Computed values

crystal  case  theory  remark  out-of-plane IR intensity per cell [km/mol]
bare Si(001) slab with the (2×1) reconstruction  band of the Si-C stretch of CH3 bonded to Si (mixed with the wag of SiH2 bonded to C and Ge; one mode per cell) at the reacting site after the step SiH3CH3(g) → SiH2CH3* + H* (at neighbouring atoms of two dimers in one row (bare Ge and bare Ge)), lateral cell size 2.4 nm²  PBEsol  not checked against measurements; the product may have lower forms  6.1
hydroxylated (101) face of α-cristobalite SiO$_2$ with 4.9 OH nm⁻² present as single silanols  band of the rock of CH3 bonded to C (mixed with the C-C stretch of CH3 bonded to C; the 3rd highest in wavenumber of 4 such; 6 modes per cell) at the reacting site after the step O-H* + Mo(NtBu)2(NMe2)2 → O-Mo(NtBu)2(NMe2)* + HNMe2, lateral cell size 1.6 nm²  r²SCAN+rVV10  not checked against measurements; the product may have lower forms  1.1
β-Si3N4(0001) with 6.0 NH2 and 6.0 NH per nm²  band of the N-H stretch of hydrogen-bonded NH2 bonded to two Si (the higher in wavenumber of 2 such; one mode per cell) at the reacting site after the step N-H* + MoF6 → N-MoF5* + HF, 1.5 nm² cell  r²SCAN+rVV10  not checked against measurements; the product may have lower forms  140